transition state in the aqueous cleavage of the Zr-O bond of ZrF3-OZr(OH)3 (a cluster model of ZrO2) by water, 3 further explicit waters, in pure water, hydrolysis; at this point: Zr-O breaks by B3LYP-D4/C-PCM -> internuclear distance of the scissile Zr–O bond to the leaving group 2.925 angstrom, absolute value of the imaginary frequency 112 cm⁻¹
intermediate in the aqueous cleavage of the Zr-O bond of Zr(OH)3-OZr(OH)3 (a cluster model of ZrO2) by HF with H3O⁺, 3 further explicit waters, etchant at 1 mol/L, its parts already together, a path on which the metal first binds the new group; at this point: with the bond whole and a new group other than water on the metal by B3LYP-D4/C-PCM -> internuclear distance of the scissile Zr–O bond to the leaving group 2.168 angstrom, length of the new Zr-F bond 1.990 angstrom, bond angle between the newly attached and departing groups 89 deg
transition state in the aqueous cleavage of the Zr-O bond of Zr(OH)3-OSi(OH)3 (a cluster model of a silicate of Zr) by acid hydrolysis with H3O⁺, 3 further explicit waters, etchant at 1 mol/L, hydrolysis; at this point: Zr-O breaks by B3LYP-D4/C-PCM -> internuclear distance of the scissile Zr–O bond to the leaving group 3.273 angstrom, absolute value of the imaginary frequency 76 cm⁻¹
second intermediate in the aqueous cleavage of the Zr-O bond of Zr(OH)2F-OZr(OH)3 (a cluster model of ZrO2) by HF with H3O⁺, 3 further explicit waters, etchant at 1 mol/L, its parts already together, a path on which the metal first binds the new group; at this point: with the bond whole and a new group other than water on the metal by B3LYP-D4/C-PCM -> internuclear distance of the scissile Zr–O bond to the leaving group 2.134 angstrom
the third intermediate in the aqueous cleavage of the Zr-O bond of Zr(OH)2F-OZr(OH)3 (a cluster model of ZrO2) by HF with H3O⁺, 3 further explicit waters, etchant at 1 mol/L, its parts already together, a path on which the metal first binds the new group; at this point: with the bond whole and a new group other than water on the metal by B3LYP-D4/C-PCM -> internuclear distance of the scissile Zr–O bond to the leaving group 2.461 angstrom
gaseous Zr(OMe)3(SMe), name: (methanethiolato)trimethoxozirconium by ωB97X-D3(BJ) -> Zr–O distance (center to ligand) 1.914 angstrom, zirconium–sulfur distance 2.446 angstrom, minimum O-Zr-O angle 110 deg, θ_max(O–Zr–O) 111 deg, minimum bond angle θ(O–Zr–S) 107 deg, largest O–Zr–S bond angle 109 deg
the first transition state in the aqueous cleavage of the Zr-O bond of ZrF3-OZr(OH)3 (a cluster model of ZrO2) by HF2⁻, 3 further explicit waters, etchant at 1 mol/L, a path on which the metal first binds the new group; at this point: Zr-F forms and H transfer by B3LYP-D4/C-PCM -> internuclear distance of the scissile Zr–O bond to the leaving group 1.925 angstrom, absolute value of the imaginary frequency 73 cm⁻¹, incipient Zr–F bond length 3.242 angstrom, ∠(forming bond, bond to LG) 70 deg
gaseous Zr(OMe)4 by PBE0-D3(BJ) -> central-atom-to-ligand Zr-O distance 1.925 angstrom, IAO partial charge of the central Zr atom 1.61 e, Bader charge of the central Zr atom 2.65 e
the third intermediate in the aqueous cleavage of the Zr-O bond of Zr(OH)3-OZr(OH)3 (a cluster model of ZrO2) by H3PO4, 3 further explicit waters, etchant at 1 mol/L, a path on which the metal first binds the new group; at this point: with the bond whole and a new group other than water on the metal by B3LYP-D4/C-PCM -> internuclear distance of the scissile Zr–O bond to the leaving group 2.142 angstrom
protonolysis reaction ZrCl4(g) + H2O2(g) → Zr(OOH)Cl3(g) + HCl(g) by ωB97X-D3(BJ) -> distance between the newly bonded Zr and O atoms in the first product 1.99 angstrom, Mayer bond order of the new Zr-O bond in the first product 1.21, Hirshfeld charge of Zr in the first product 0.65 e, r_H–Cl (new bond in product 2) 1.28 angstrom, Mayer bond order of the new H-Cl bond in the second product 0.99